Calculated properties

r2SCAN+rVV10 run on Tl2WO4 (space group C2/m), (40-1) surface finished: surface formation energy = 0.25 J/m2
r2SCAN+rVV10 run on Rb₂ZnSnTe₄ (space group I4̄2m) finished: volume per atom = 34.9 Å^3/atom
DFT (r2SCAN) run on ThZnAsN (space group P63mc) finished: rigidity modulus = 53 GPa, Young's modulus = 137 GPa
DFT (r2SCAN) run on ScIr₂Si₂(0 0 1) slab (space group I4/mmm) (remark: on (001), with the saddle 0.75 eV below the gas) finished: activation barrier E_a for dissociative adsorption of H₂O(g) calculated with the r2SCAN functional = 0.00 eV
DFT (r2SCAN) run on alpha-IrSn₄ finished: B_0 = 90 GPa
DFT (r2SCAN) run on Au2Al3Pb (space group P4/nmm) finished: B_0 = 88 GPa
DFT (r2SCAN) run on Mn4MoN5 (space group I4/m), neutral N vacancy finished: vacancy-induced Δμ_tot = 0.11 Bohr magnetons
r2SCAN+U run on alpha-Cu₂As₂O₇(1 1 0) slab finished: surface formation energy = 0.61 J/m2
r2SCAN+rVV10 run on Pb₂(BF₄)F₃ (space group P1̄) finished: rigidity modulus = 11 GPa, Young's modulus = 31 GPa
DFT (r2SCAN) run on Li₆Cu₇ (space group R3̄m) finished: volume per atom = 13.7 Å^3/atom
DFT (r2SCAN) run on LiZr₂O₂(011̄8) slab (space group R3̄m) finished: surface formation energy = 0.85 J/m2
r2SCAN+rVV10 run on Rh₂InGa(3 3 1) slab (space group Fm3̄m) finished: workfunction = 4.70 eV
r2SCAN+rVV10 run on CsCu₂NbSe₂S₂ (space group Cc) finished: net magnetic moment μ = 0.00 μ_B/atom
r2SCAN+U+rVV10 run on VO₂F(1 1 1̄) slab (space group P2₁/c) finished: surface formation energy = 0.46 J/m2
r2SCAN+U run on Ba₂CeN₂ (space group R3̄m) finished: B_0 = 29 GPa
DFT (r2SCAN) run on Sr₂Ru₃O₁₂ (space group C2/c) (remark: the magnetic order is undecided) finished: largest site-resolved magnetic moment = 0.62 Bohr magnetons, saturation magnetization = 0.00 T, energy advantage of parallel spin alignment over the best alternative arrangement = -3.5 meV per magnetic atom
r2SCAN+rVV10 run on Cd₃₀SnSe₂₂S₁₀(1 1 1̄) slab (space group Cm) finished: surface formation energy = 0.51 J/m2
DFT (r2SCAN) run on Cu₂IrO₅ (space group C2/c) finished: density = 8.02 g/cm^3, energy above the convex hull of competing phases = 70 meV per atom, cohesive energy E_c = 4.33 eV atom⁻¹, total DOS at the Fermi energy = 0.41 per eV per atom
DFT (r2SCAN) run on Th₇UCo₄Si₁₀ (space group Amm2) (remark: the magnetic order is undecided) finished: net magnetic moment μ = 0.07 μ_B/atom
r2SCAN+rVV10 run on Ir2Te3S (space group P63mc) finished: E_form = -0.23 eV atom⁻¹
DFT-PBEsol run on LiCuO (space group I4/mmm), neutral Cu vacancy finished: vacancy-induced Δμ_tot = 0.00 Bohr magnetons
r2SCAN+rVV10 run on ZnBeTe2 (space group I-42d) finished: rigidity modulus = 33 GPa, Young's modulus = 83 GPa
r2SCAN+rVV10 run on Na2PSe2S (space group C2/m), (33-1) surface finished: surface formation energy = 0.33 J/m2
r2SCAN+rVV10 run on Mg₄N₂Te (space group Fd3̄m) finished: B_0 = 84 GPa